Crystal & Space group & Case & Method & Remark & Result \\
\hline
trigonal BAl$_{2}$N$_{3}$ & P3m1 & 6 GPa & HSE06@PBE & - & calculated smallest direct gap 5.453 eV \\
NaAsSeTe & P3m1 & - & DFT-PBEsol & - & energy of formation -0.2 eV/atom \\
rhombohedral BiNbLi$_{2}$Se$_{6}$ & R$\bar{3}$ & 3 GPa & DFT-PBEsol & - & lattice constant a 6.169 Å; lattice constant c 18.95 Å; density 6.296 g/cm³; mean distance to the nearest neighbour 2.579 Å; shortest distance from Nb to its first shell of neighbours 2.545 Å; longest distance from Nb to its first shell of neighbours 2.545 Å \\
ZrWN2 & P-3m1 & - & DFT (r2SCAN) & - & volume 11 Å³/atom \\
monoclinic NiFeO$_{2}$ & C2/m & -1.5% [010] uniaxial strain & DFT-PBEsol & doubtful & density of states within about 0.4 eV of the Fermi level 0.711 states/eV per atom \\
trigonal Ga$_{2}$In$_{2}$SSe$_{3}$ & P3m1 & +0.5% [1$\bar{1}$00] uniaxial strain & PBE+D3(BJ) & - & calculated band gap 0.4 eV \\
GaAlN2 & R3m & - & DFT-PBE & - & bulk modulus 183 GPa \\
rhombohedral Cd$_{4}$S$_{3}$Se & R3m & (0001)-plane biaxial strain: +2%, cell clamped out of plane & DFT-PBE & - & hole mass (harmonic mean over directions) 0.297 m_e; energy relative to the unstrained cell 6.606 meV/atom; mean in-plane stress, positive in tension 2.169 GPa \\